Calculated properties

1. Co/Si-terminated CoSi2(110) with F in a subsurface interstitial position, least strongly bound atom of the F adlayer (4.9 nm⁻², 4 per cell), lowest-energy site at a depth of up to 2.15 Å, other adatoms remaining on the surface: BEEF-vdW on rescaled rev-vdW-DF2 geometries (remark: the same calculation in rev-vdW-DF2 missed its lab check on pure metals; metastable, as a structure with a displaced host atom lies over 1 eV lower) energy relative to adsorbed F 3.68 eV
2. interstitial F in the subsurface of Al-terminated NiAl(100), least strongly bound atom of the F adlayer (10.6 nm⁻², 7 per cell), lowest-energy site at a depth of up to 2.15 Å, other adatoms remaining on the surface: RPBE on rescaled rev-vdW-DF2 geometries (remark: the same calculation in rev-vdW-DF2 missed its lab check on pure metals; reference state: metastable, as a structure with a displaced host atom lies lower) energy relative to adsorbed F 2.04 eV